Simulation summary

formula; system; method; remark; shortest Hf-O bond distance [Å]; max. Hf-O bond distance [Å]; bond length between surface Hf and adsorbate Cl [Å]
amorphous HfO₂ surface at a coverage of 6.7 OH per nm²; "surface Hf atom (bonded to 6 O, and to Cl of the adsorbate; 1.3 Å below the adsorbate-free surface's top heavy atom) beside reacted SiH3Cl (split into SiH3 (on O) and Cl (on Hf)), coverage 0.84 per nm²"; r2SCAN+rVV10; "one small patch, and a learned potential made the glass; other products may be lower"; 2.02; 2.35; 2.53